DFT results

When α-MoO3 (space group Pnma) is calculated with r²SCAN+rVV10, the average surface energy γ_avg of the Wulff particle is 0.36 J m⁻², the relative area of the most exposed facet family in the Wulff construction is 54 %, the equilibrium crystal shape (ECS) flatness is 2.44, the crystal elongation from the Wulff construction is 1, the sphericity Ψ of the equilibrium particle shape is 0.75 and the formation energy of a 5-nanometer particle is -2.026 eV/atom.

When NiRu2Os7Cu6Zn2H2 (space group P3m1) is calculated with r2SCAN, the average surface energy γ_avg of the Wulff particle is 0.82 J m⁻², the relative area of the most exposed facet family in the Wulff construction is 77 %, the equilibrium crystal shape (ECS) flatness is 6.16, the crystal elongation from the Wulff construction is 1, the sphericity Ψ of the equilibrium particle shape is 0.55 and the formation energy of a 5-nanometer particle is 0.171 eV/atom.

We ran r2SCAN on Mn4CoBi2 (space group I4/mcm) and found that its average surface energy γ_avg of the Wulff particle is 0.63 J m⁻², its relative area of the most exposed facet family in the Wulff construction is 70 %, its equilibrium crystal shape (ECS) flatness is 1, its crystal elongation from the Wulff construction is 1.56, its sphericity Ψ of the equilibrium particle shape is 0.83 and its formation energy of a 5-nanometer particle is 0.081 eV/atom.

We ran r²SCAN+rVV10 on Cs4ZnTe5 (space group C2/c) and found that its average surface energy γ_avg of the Wulff particle is 0.28 J m⁻², its relative area of the most exposed facet family in the Wulff construction is 19 %, its equilibrium crystal shape (ECS) flatness is 1.12, its crystal elongation from the Wulff construction is 1.06, its sphericity Ψ of the equilibrium particle shape is 0.94 and its formation energy of a 5-nanometer particle is -0.883 eV/atom.